| compound | space group | system | method | remark | result |
|---|---|---|---|---|---|
| AgAl7 | C2/m, no. 12 | - | DFT-PBEsol | - | mean density of states in a window of roughly ±0.2 eV centred on E_F 0.380 states/eV per atom |
| Ba3Mg2Cu2As4 | P-3m1 | - | DFT-PBEsol | - | heat of formation -0.85 eV per atom |
| PdIn | Pnma, no. 62 | - | DFT-HSE06 | without LO-TO splitting | highest Γ-point phonon frequency 184 1/cm |
| Ga3NPSb | P3m1, no. 156 | - | DFT-r2SCAN | without LO-TO splitting | highest Γ-point phonon frequency 578 1/cm |
| Al2In2PAs3 | C2/m, no. 12 | - | CHGNet 0.3.0 (machine-learned potential) | - | lowest ω_opt(Γ) (< 0 if imaginary) -177.0 1/cm |
| Lu2MoO6 | I-42m, no. 121 | - | DFT-r2SCAN | doubtful | hole effective mass (harmonic mean over directions) 2.097 mₑ |
| TiW5 | P-3m1, no. 164 | - | DFT (LDA) | - | heat of formation -0.10 eV per atom |
| Rh3Ga2Al | P4/mmm | on the lattice of Co3Ga2Al | DFT-r2SCAN | - | lowest ω_opt(Γ) (< 0 if imaginary) 139.1 1/cm |